Calculated properties

## ZrRhAs (zirconium rhodium arsenide) (space group Pnma)
hybrid DFT (HSE06) results
shear modulus (Hill average): 98.00 GPa
Young's modulus (Hill average): 252.2 GPa
Poisson's ratio (Hill average): 0.287

## MgCd3S4 (magnesium cadmium sulfide) (space group P-43m)
DFT-PBEsol results
shear modulus (Hill average): 17.54 GPa
Young's modulus (Hill average): 48.00 GPa
energy of mixing from CdS and MgS in the F-43m structure: 0.464 meV/atom
Poisson's ratio (Hill average): 0.368
longitudinal speed of sound in a polycrystal: 4.475 km/s
transverse speed of sound in a polycrystal: 2.043 km/s

## MgNi2AuN (magnesium nickel gold nitride) (space group P4/mmm)
MACE-MPA-0 (machine-learned potential) results
shear modulus (Hill average): 52.99 GPa
Young's modulus (Hill average): 139.6 GPa
elastic constant C11: 225.9 GPa
elastic constant C12: 143.2 GPa
elastic constant C13: 63.11 GPa
elastic constant C33: 185.8 GPa

## Ca3Ga2Ge4 (calcium gallium germanide) (space group C2/m)
PET-MAD-S 1.6 (machine-learned potential) results
shear modulus (Hill average): 29.98 GPa
Young's modulus (Hill average): 75.38 GPa
Poisson's ratio (Hill average): 0.257
longitudinal speed of sound in a polycrystal: 4.476 km/s
transverse speed of sound in a polycrystal: 2.559 km/s
elastic Debye temperature: 301.3 K

## TiWGe2Si2 (space group F222)
PET-OMAD-S (machine-learned potential) results
shear modulus (Hill average): 106.4 GPa
Young's modulus (Hill average): 262.2 GPa
Poisson's ratio (Hill average): 0.232
longitudinal speed of sound in a polycrystal: 6.028 km/s
transverse speed of sound in a polycrystal: 3.562 km/s
elastic Debye temperature: 484.1 K

## Zr3SnO8 (space group P-43m)
MACE-MPA-0 (machine-learned potential) results
shear modulus (Hill average): 44.89 GPa
Young's modulus (Hill average): 126.1 GPa
elastic constant C11: 344.9 GPa
elastic constant C12: 157.6 GPa
elastic constant C44: 26.08 GPa
Poisson's ratio (Hill average): 0.405

## Mo-Pd-Rh compound MoPd3Rh5 (space group Imm2)
MACE-MPA-0 (machine-learned potential) results
shear modulus (Hill average): 101.9 GPa
Young's modulus (Hill average): 265.4 GPa
highest zone-centre vibration of the computed cell: 206.5 cm⁻¹
energy of mixing from MoPd8 and MoRh8 in the I4/mmm structure: 50.15 meV/atom
Poisson's ratio (Hill average): 0.302
longitudinal speed of sound in a polycrystal: 5.546 km/s

## W-Cr compound WCr5 (space group C2/m)
PET-OMat-S (machine-learned potential) results
shear modulus (Hill average): 114.5 GPa
Young's modulus (Hill average): 293.9 GPa
Poisson's ratio (Hill average): 0.283
longitudinal speed of sound in a polycrystal: 6.186 km/s
transverse speed of sound in a polycrystal: 3.404 km/s
elastic Debye temperature: 487.7 K

## Pd-Mn-Pt-Ni compound Pd4MnPt5Ni4 (space group Amm2)
MACE-MPA-0 (machine-learned potential) results
shear modulus (Hill average): 73.18 GPa
Young's modulus (Hill average): 195.7 GPa
highest zone-centre vibration of the computed cell: 236.8 cm⁻¹
Poisson's ratio (Hill average): 0.337
longitudinal speed of sound in a polycrystal: 4.598 km/s
transverse speed of sound in a polycrystal: 2.277 km/s

## NiVO4 (space group C2/c)
PET-OMat-S (machine-learned potential) results
shear modulus (Hill average): 31.79 GPa
Young's modulus (Hill average): 81.16 GPa
Poisson's ratio (Hill average): 0.276
longitudinal speed of sound in a polycrystal: 5.061 km/s
transverse speed of sound in a polycrystal: 2.813 km/s
elastic Debye temperature: 407.9 K

## Ta-W-Pt compound TaW5Pt2 (space group P-4m2)
PET-OMAD-S (machine-learned potential) results
shear modulus (Hill average): 93.78 GPa
Young's modulus (Hill average): 253.6 GPa
highest zone-centre vibration of the computed cell: 255.1 cm⁻¹
energy of mixing from W3Pt and Ta3Pt in the Pm-3n structure: -2.751 meV/atom
Poisson's ratio (Hill average): 0.352
longitudinal speed of sound in a polycrystal: 4.572 km/s

## YTaN2O (space group Ima2)
DFT (r2SCAN) results
shear modulus (Hill average): 103.4 GPa
Young's modulus (Hill average): 267.9 GPa
Poisson's ratio (Hill average): 0.296
longitudinal speed of sound in a polycrystal: 6.518 km/s
transverse speed of sound in a polycrystal: 3.510 km/s
elastic Debye temperature: 503.7 K

## CsLi3TaNb3S12 (space group R-3)
MACE-MPA-0 (machine-learned potential) results
shear modulus (Hill average): 27.88 GPa
Young's modulus (Hill average): 72.10 GPa
highest zone-centre vibration of the computed cell: 376.0 cm⁻¹
Poisson's ratio (Hill average): 0.293
longitudinal speed of sound in a polycrystal: 4.869 km/s
transverse speed of sound in a polycrystal: 2.635 km/s

## NbMoAs2 (niobium molybdenum arsenide) (space group Pc)
PET-MAD-S 1.6 (machine-learned potential) results
shear modulus (Hill average): 93.89 GPa
Young's modulus (Hill average): 235.8 GPa
Poisson's ratio (Hill average): 0.256
longitudinal speed of sound in a polycrystal: 5.856 km/s
transverse speed of sound in a polycrystal: 3.355 km/s
elastic Debye temperature: 432.8 K

## Mg4HgSeTe4 (space group Imm2)
hybrid DFT (HSE06) results
shear modulus (Hill average): 14.19 GPa
Young's modulus (Hill average): 37.99 GPa
Poisson's ratio (Hill average): 0.338
longitudinal speed of sound in a polycrystal: 3.586 km/s
transverse speed of sound in a polycrystal: 1.773 km/s
elastic Debye temperature: 185.4 K

## Y-Zn-Ga compound Y3ZnGa2 (space group P-3m1)
PET-MAD-S 1.6 (machine-learned potential) results
shear modulus (Hill average): 29.97 GPa
Young's modulus (Hill average): 77.38 GPa
elastic constant C11: 110.2 GPa
elastic constant C12: 41.22 GPa
elastic constant C13: 35.30 GPa
elastic constant C33: 111.7 GPa